Calculated properties

HSE06 predicts that a Si dangling bond (backed by two Ge and one O) with P in place of the Si near the interface of HfO2/SiO2 on Si0.75Ge0.25(001) strained to Si (0.4 Å inside Si0.75Ge0.25 from its lower (001) interface with SiO2 (interface 4)) (remark: one site in one model; shallow levels aren't counted) has a stable charge across the gap of Si0.75Ge0.25 of 0.00 e.